famatinite-type Cu3AsSe4 (+1.5% uniaxial strain along [001]) was studied in DFT (r2SCAN), where its density of electronic states g(E) within roughly 0.2 eV on either side of the Fermi level equals 0.289 states/eV per atom.
rutile-type ruthenium dioxide (+1.2% biaxial strain in the (001) plane) was studied in DFT (LDA), where its density of electronic states g(E) within roughly 0.2 eV on either side of the Fermi level equals 0.618 states/eV per atom.
Within DFT (LDA), alpha-nickel(II) sulfide (P6_3/mmc, No. 194) (-1.2% biaxial strain in the (0001) plane) is found to have a density of electronic states g(E) within roughly 0.2 eV on either side of the Fermi level of 0.585 states/eV per atom, a mean magnitude of the group velocity on the Fermi surface of 3.644 10⁵ m/s, a strain energy of 2.907 meV atom⁻¹ and an avg. in-plane stress (+ = tension) of -3.154 GPa.
Cr3HfN4 (Cmmm, No. 65) (on the lattice of HfTi3N4) was studied in DFT (PBEsol), where its density of electronic states g(E) within roughly 0.2 eV on either side of the Fermi level equals 0.431 states/eV per atom, its spin polarization ratio near the Fermi energy equals 35.85 % and its highest spin moment of any atom equals 2.682 μ_B.
Within DFT (LDA), Co6WTa (P-6m2, No. 187) (+0.75% biaxial strain in the (0001) plane) is found to have a density of electronic states g(E) within roughly 0.2 eV on either side of the Fermi level of 0.944 states/eV per atom, a strain energy of 2.332 meV atom⁻¹ and an avg. in-plane stress (+ = tension) of 4.488 GPa.
Se (Pm-3m) was studied in rSCAN, where its density of electronic states g(E) within roughly 0.2 eV on either side of the Fermi level equals 0.489 states/eV per atom and its mean magnitude of the group velocity on the Fermi surface equals 15.96 10⁵ m/s.
Within RPBE, Cu3PdAs2 (P-4m2, No. 115) is found to have a density of electronic states g(E) within roughly 0.2 eV on either side of the Fermi level of 0.343 states/eV per atom.
Within DFT (r2SCAN), a two-dimensional structure of NbWS4 is found to have a density of electronic states g(E) within roughly 0.2 eV on either side of the Fermi level of 0.410 states/eV per atom.
NiAs-type BiRh (P6_3/mmc, No. 194) was studied in DFT (r2SCAN), where its density of electronic states g(E) within roughly 0.2 eV on either side of the Fermi level equals 0.580 states/eV per atom and its mean magnitude of the group velocity on the Fermi surface equals 6.671 10⁵ m/s.
Within WC, Cu2NF (P-4m2) (at 15 GPa) is found to have a density of electronic states g(E) within roughly 0.2 eV on either side of the Fermi level of 0.298 states/eV per atom and a mean magnitude of the group velocity on the Fermi surface of 3.690 10⁵ m/s.
Within optB88-vdW, MoZrSe3Te (P3m1, No. 156) (-2.4% biaxial strain in the (0001) plane) is found to have a density of electronic states g(E) within roughly 0.2 eV on either side of the Fermi level of 0.518 states/eV per atom, a strain energy of 11.26 meV atom⁻¹ and an avg. in-plane stress (+ = tension) of -2.839 GPa.
Na2F (P-3m1, No. 164) was studied in LDA (VWN), where its density of electronic states g(E) within roughly 0.2 eV on either side of the Fermi level equals 0.168 states/eV per atom and its mean magnitude of the group velocity on the Fermi surface equals 7.968 10⁵ m/s.
ordered Nb0.5Ta0.5O2 (Cmmm, No. 65) was studied in PBE+U, where its density of electronic states g(E) within roughly 0.2 eV on either side of the Fermi level equals 0.506 states/eV per atom.
TaSiC2 (P6_3mc, No. 186) (+3.6% biaxial strain in the (0001) plane) was studied in LAK, where its density of electronic states g(E) within roughly 0.2 eV on either side of the Fermi level equals 0.287 states/eV per atom.
Ti2TaCu3 (P3m1) was studied in DFT (PBEsol), where its density of electronic states g(E) within roughly 0.2 eV on either side of the Fermi level equals 1.002 states/eV per atom.
Within AM05, ordered W0.5Mo0.5N (P3m1, No. 156) (+1.5% biaxial strain in the (11-20) plane) is found to have a density of electronic states g(E) within roughly 0.2 eV on either side of the Fermi level of 0.655 states/eV per atom, a strain energy of 7.528 meV atom⁻¹ and an avg. in-plane stress (+ = tension) of 6.674 GPa.